Task: estimate the rev-vdW-DF2 result for Ti(N(CH3)2)2Cl2 adsorbed on Si-terminated C54-TiSi2(111) precovered with 8.8 Cl per nm² (1.36 nm² cell) (remark: the surface itself rearranges; the layer rearranges into a lower form than its reference; the search may have missed a lower arrangement of the layer; may include a further rebuilding of the surface).
Answer: maximum Ti–N bond distance in the adsorbate 1.88 Å, maximum C–N bond distance in the adsorbate 1.46 Å and maximum Ti–Cl bond distance in the adsorbate 2.27 Å